Task: estimate the r²SCAN result for Fr5AmO6 (space group C2/m).
Answer: effective density of states in the valence band at 300 K 3.8e+20 cm^-3, VB1–VB2 splitting in the spin channel of the VBM 0.83 eV and magnitude of the VBM offset between spin channels 0.92 eV

Q: What does r²SCAN give for BaCu(CO$_{3}$)F$_{2}$ (space group #57)?
A: The effective density of states in the valence band at 300 K is 2.3e+20 cm^-3, the VB1–VB2 splitting in the spin channel of the VBM is 0.00 eV and the magnitude of the VBM offset between spin channels is 0.32 eV.

Q: What does r2SCAN+rVV10 give for SrCuPuSe$_{3}$ (space group #63)?
A: The effective density of states in the valence band at 300 K is 1.7e+19 cm^-3, the VB1–VB2 splitting in the spin channel of the VBM is 0.27 eV and the magnitude of the VBM offset between spin channels is 0.93 eV.

Task: estimate the r2SCAN+U result for NiInF6 (space group P-1).
Answer: effective density of states in the valence band at 300 K 6e+19 cm^-3, VB1–VB2 splitting in the spin channel of the VBM 0.95 eV and magnitude of the VBM offset between spin channels 0.65 eV

Q: What does r2SCAN+U give for CeVSbO$_{6}$ (space group #163)?
A: The effective density of states in the valence band at 300 K is 1.6e+20 cm^-3, the VB1–VB2 splitting in the spin channel of the VBM is 0.02 eV and the magnitude of the VBM offset between spin channels is 2.14 eV.

Q: What does r2SCAN+U+rVV10 give for K$_{2}$MoBrCl$_{6}$ (space group #1)?
A: The effective density of states in the valence band at 300 K is 7e+19 cm^-3, the VB1–VB2 splitting in the spin channel of the VBM is 0.17 eV and the magnitude of the VBM offset between spin channels is 0.30 eV.

Task: estimate the r²SCAN result for KPuO$_{2}$ (space group #166).
Answer: effective density of states in the valence band at 300 K 4.5e+19 cm^-3 and VB1–VB2 splitting in the spin channel of the VBM 0.49 eV

Q: What does r2SCAN+rVV10 give for C$_{10}$H$_{12}$CuN$_{8}$S$_{2}$ (space group #14)?
A: The effective density of states in the valence band at 300 K is 7.1e+20 cm^-3, the VB1–VB2 splitting in the spin channel of the VBM is 0.00 eV and the magnitude of the VBM offset between spin channels is 0.04 eV.

Q: What does r²SCAN give for NaCoIO6 (space group P312)?
A: The effective density of states in the valence band at 300 K is 9.4e+20 cm^-3, the VB1–VB2 splitting in the spin channel of the VBM is 0.01 eV and the magnitude of the VBM offset between spin channels is 0.26 eV.

Task: estimate the r2SCAN+U result for WPO$_{5}$ (space group #19).
Answer: effective density of states in the valence band at 300 K 1.3e+20 cm^-3, VB1–VB2 splitting in the spin channel of the VBM 0.00 eV and magnitude of the VBM offset between spin channels 2.83 eV

Task: estimate the r2SCAN+rVV10 result for GdI2Br (space group C2/m).
Answer: effective density of states in the valence band at 300 K 3.9e+19 cm^-3 and VB1–VB2 splitting in the spin channel of the VBM 0.32 eV

Task: estimate the r²SCAN result for PuF3 (space group P63/mmc).
Answer: effective density of states in the valence band at 300 K 3.7e+21 cm^-3 and VB1–VB2 splitting in the spin channel of the VBM 0.00 eV